Computed values

1. Fe3CrO6 (Cm): DFT-r2SCAN volume 11 Å3/atom
2. triclinic Pr10Si6O20(CN2)N4 (P1, No. 1): DFT-HSE06 (remark: 4f levels left out) calculated energy gap 4.6 eV
3. Sc2Be3C3 (P63/mmc): DFT-PBE incompressibility 170 GPa
4. monoclinic K3NCl6 (C2/m, No. 12): DFT-HSE06 calculated direct gap Eg^dir 3.80 eV
5. rhombohedral Tb3ScS6 (R3, No. 146), compare: structure: RPBE against the same structure E − E_ref (RPBE, ref: lower-energy structure in the trial report) 0.0 meV/atom
6. rhombohedral Rb6Fe2Ge5As7 (R3m, No. 160): DFT-PBEsol volume 26 Å3/atom
7. CaRh5As3 (Cmcm): r²SCAN+rVV10 crystallographic density Dx 8.51 g/cc, crystal binding energy relative to isolated atoms 5.11 eV/atom, DOS at the Fermi level 0.42 per eV per atom
8. CrRh2VO6 (P21): r²SCAN+U maximum local magnetic moment 2.42 μ_B, saturation magnetization 0.59 T, energy gain of the FM state over the most stable alternative spin configuration 6 meV per magnetic atom